Computed values

When Cs4BiNbBr12 in R-3m is calculated with HSE06@PBE, the calculated band gap Eg is 1.6 eV.
When ordered In0.75Ga0.25Sb in Pmm2 is calculated with r2SCAN+rVV10 (remark: doubtful: so small a gap may close between the k-points), the calculated band gap Eg is 0.1 eV.
We ran GGA-PBEsol on La3ScAl2O9 in Cmmm and found that its calculated band gap Eg is 3.1 eV.
We ran GGA-PBE on InGaO3 II (+1% uniaxial strain parallel to [0001]) and found that its calculated band gap Eg is 1.2 eV. Experimentally, unstrained InGaO3 (β-Ga2O3 type, C2/m) has a band gap of 3.3 eV (approximate).
We ran r2SCAN0 on GeBi2Se2Te2 in R3m and found that its calculated band gap Eg is 0.6 eV.
When FeCoSi in P-3m1 (under biaxial strain of +2.4% in the (0001) plane) is calculated with GGA-PBE, the calculated band gap Eg is 0.0 eV.
When BiScO3 in R3c (-1% biaxial strain in the (0001) plane) is calculated with HSE06, the calculated band gap Eg is 4.2 eV.
We ran LDA on ordered Mg0.75Zn0.25O in Pm-3m and found that its calculated band gap Eg is 2.1 eV.